Calculated properties

wurtz-stannite Cu2ZnSiS4, lead substituting for zinc, substituted fraction x = 1/4
functional: r²SCAN
cell parameter a: 7.566 Å
length of lattice vector b: 6.382 Å
unit-cell parameter c: 6.154 Å
average bond length at the dopant site (4 nearest neighbors): 2.779 Å
lattice volume change on a per-atom basis: 3.660 %

YAlO3, (010)-cut slab, film thickness ~11 Å, plane indexed on the ordered lattice
functional: GGA-PBEsol
cell parameter a: 3.474 Å
length of lattice vector b: 5.509 Å
average nearest-neighbour interatomic distance: 1.916 Å
out-of-plane distance between the outermost atoms: 9.852 Å

ZrIBr2 in Amm2, orthorhombic, selenium substituting for bromine (site 1 of 3), substituted fraction x = 1/16
functional: r²SCAN+D3(BJ)
cell parameter a: 6.342 Å
length of lattice vector b: 12.43 Å
unit-cell parameter c: 6.912 Å
average bond length at the dopant site (2 nearest neighbors): 2.565 Å
lattice volume change on a per-atom basis: -1.109 %

Ta2O5 in Pmmn, orthorhombic, antimony substituting for tantalum, 25% Sb-doped
functional: HSE
cell parameter a: 3.840 Å
length of lattice vector b: 12.99 Å
unit-cell parameter c: 3.834 Å
average bond length at the dopant site (6 nearest neighbors): 1.973 Å
lattice volume change on a per-atom basis: -0.740 %

ZrCo3B2 in R-3m, Ta substituting for Zr (site 1 of 2), 1 in 6
functional: r²SCAN
cell parameter a: 8.339 Å
unit-cell parameter c: 8.924 Å
average bond length at the dopant site (20 nearest neighbors): 2.884 Å
lattice volume change on a per-atom basis: -0.908 %

TaVGe in Pnma, orthorhombic, zirconium substituting for vanadium, 25% Zr-doped
functional: r²SCAN
cell parameter a: 6.700 Å
length of lattice vector b: 3.477 Å
unit-cell parameter c: 8.224 Å
average bond length at the dopant site (6 nearest neighbors): 2.684 Å
lattice volume change on a per-atom basis: 5.499 %

SbSeCl, sheet
functional: r²SCAN
cell parameter a: 4.006 Å
out-of-plane distance between the outermost atoms: 3.237 Å

RhIn5 in Pmma, orthorhombic, lead substituting for indium (site 2 of 4), substituted fraction x = 1/20
functional: r²SCAN
cell parameter a: 8.841 Å
length of lattice vector b: 4.206 Å
unit-cell parameter c: 7.378 Å
⟨d_NN⟩ at the dopant site: 2.766 Å
lattice volume change on a per-atom basis: 0.804 %

Y2PdGa2 in C2/m, monoclinic
functional: r²SCAN
cell parameter a: 10.62 Å
length of lattice vector b: 4.315 Å
unit-cell parameter c: 10.53 Å
ρ_calc: 6.561 g/cm³
average nearest-neighbour interatomic distance: 2.757 Å
cell angle beta (conventional cell): 117.3 deg

Ba2LaRuO6 in P-1, triclinic, cobalt substituting for ruthenium, substituted fraction x = 1/4
functional: r²SCAN
remark: not the ground state
cell parameter a: 5.995 Å
length of lattice vector b: 6.008 Å
unit-cell parameter c: 6.012 Å
average bond length at the dopant site (6 nearest neighbors): 1.885 Å
lattice volume change on a per-atom basis: -1.436 %

BaNbO3 in P6_3/mmc, hexagonal, vanadium substituting for niobium, substituted fraction x = 1/8
functional: r²SCAN
cell parameter a: 5.921 Å
unit-cell parameter c: 9.576 Å
average bond length at the dopant site (6 nearest neighbors): 2.081 Å
lattice volume change on a per-atom basis: -0.131 %

CuO in P42/mmc, Br substituting for O, 1 in 16
functional: r²SCAN
cell parameter a: 2.943 Å
unit-cell parameter c: 5.216 Å
average bond length at the dopant site (4 nearest neighbors): 2.307 Å
lattice volume change on a per-atom basis: 5.256 %